Calculated properties

## Ag₅UCl₁₂ (P1̄, triclinic)
r2SCAN+rVV10 results
magnetization: 0.078 T
Fermi-level spin polarization: -74 %

## Gd(C2O4)Cl·3H2O (P21/c)
r2SCAN+rVV10 results
magnetization: 0.46 T

## HfFe₄Pt (F4̄3m, cubic)
r2SCAN results
magnetization: 1.38 T
Fermi-level spin polarization: -70 %

## MgNi₇Sb₂ (I4/mmm, tetragonal)
r2SCAN results
magnetization: 0.067 T
Fermi-level spin polarization: -43 %

## LaScMg2 (P4/mmm)
r2SCAN results
magnetization: 0.001 T
Fermi-level spin polarization: 2 %

## austenite (Fe)
r2SCAN results
magnetization: 2.70 T
Fermi-level spin polarization: -65 %
observed: Fe (fcc, Fm-3m): saturation moment per atom 2.5 μB (film, metastable fcc, epitaxial, high-spin, lattice constant 3.65 A)

## YMn₄S₈ (R3̄m, rhombohedral)
r2SCAN results
magnetization: 0.22 T
Fermi-level spin polarization: 89 %

## Y₆IrGe₂ (P6̄2m, hexagonal)
r2SCAN results
magnetization: 0.079 T
Fermi-level spin polarization: 74 %

## SrFe₃Si₂ (P6₃/mmc, hexagonal)
r2SCAN results
magnetization: 0.71 T
Fermi-level spin polarization: -23 %

## Ba2HfVS6 (Fm-3m)
r2SCAN results
magnetization: 0.051 T
Fermi-level spin polarization: 87 %

## EuOsRhB2 (F222)
r2SCAN results
magnetization: 1.04 T
Fermi-level spin polarization: 72 %

## Co₂As (P6̄2m, hexagonal)
r2SCAN results
magnetization: 0.36 T
Fermi-level spin polarization: 13 %

## ScCoAs (P2₁/m, monoclinic)
r2SCAN results
magnetization: 0.22 T
Fermi-level spin polarization: -65 %

## Mn₂TiGe (Fm3̄m, cubic)
r2SCAN results
magnetization: 1.00 T
Fermi-level spin polarization: -15 %

## Sc₆MgAl (P4/mmm, tetragonal)
r2SCAN results
magnetization: 0.22 T
Fermi-level spin polarization: 52 %

## CeMoF₆ (P312, trigonal)
r2SCAN+U results
magnetization: 0.35 T